Within DFT-r2SCAN, La₁₀In₃As₃ (P-62m, #189) is found to have an As NQCC (absolute value) of 41.8 MHz and a highest As NQR frequency of 23.0 MHz. MnSn2I6 (P-31m) was studied in r2SCAN+U+rVV10, where its hole eff. mass (ab plane) equals 0.69 m_0 and its c-axis hole mass mh,c equals 0.91 m_0. Within DFT-r2SCAN, CsMnN₂ (Cmce, #64) is found to have a site-averaged Mn spin moment (incl. induced contributions) of 1.01 Bohr magnetons. Within DFT-r2SCAN, YZnF₆ (Fm-3m, #225) is found to have a number of electrons in occupied 4d states per Y atom of 0.9, a centre of gravity of the occupied Y 4d states with respect to the Fermi energy of -2.06 eV, a number of electrons in occupied 3d states per Zn atom of 9.6, a centre of gravity of the occupied Zn 3d states with respect to the Fermi energy of -4.34 eV, a number of electrons in occupied 2p states per F atom of 5.6 and a centre of gravity of the occupied F 2p states with respect to the Fermi energy of -1.59 eV.